{"compound": "Ni2OsIr2", "space_group": "C2/m", "method": "DFT-r2SCAN", "B0 [GPa]": 329}
{"compound": "Zn2SiO4", "space_group": "R-3", "method": "DFT-r2SCAN", "B0 [GPa]": 138}
{"compound": "YSnGeSi6O", "space_group": "R-3m", "method": "DFT-r2SCAN", "B0 [GPa]": 89}
{"compound": "Ni2WMoSe4Cl4", "space_group": "P-6m2", "method": "r2SCAN+rVV10", "B0 [GPa]": 41}
{"compound": "AsP", "space_group": "R3m", "method": "r2SCAN+D4", "B0 [GPa]": 52}
{"compound": "MoFe2B2", "space_group": "P4/mbm", "method": "DFT-r2SCAN", "B0 [GPa]": 252}
{"compound": "OsPtP4", "space_group": "P21/c", "method": "DFT-r2SCAN", "B0 [GPa]": 189}
{"compound": "Hf2Ti3NbC2N4", "space_group": "P-3m1", "method": "DFT-PBEsol", "B0 [GPa]": 280}
{"compound": "Cs4CdGa12Sb6P4", "space_group": "I-43m", "method": "DFT-r2SCAN", "B0 [GPa]": 52}
{"compound": "Zr5CuAlTe2", "space_group": "Cmc21", "method": "r2SCAN+rVV10", "B0 [GPa]": 106}
{"compound": "Tl2TaNb2S6", "space_group": "R32", "method": "r2SCAN+rVV10", "B0 [GPa]": 67}
{"compound": "TaW3", "space_group": "Fm-3m", "method": "DFT-r2SCAN", "B0 [GPa]": 292}
{"compound": "PbLaY3Ge3O13", "space_group": "P63", "method": "DFT-r2SCAN", "B0 [GPa]": 127}
{"compound": "Cs2PdC2", "space_group": "P-3m1", "method": "DFT-r2SCAN", "B0 [GPa]": 32}
{"compound": "Cr4Ti5GeO18", "space_group": "P1", "method": "r2SCAN+U", "B0 [GPa]": 209}
{"compound": "Ti5O9", "space_group": "C2/m", "method": "DFT-r2SCAN", "B0 [GPa]": 179}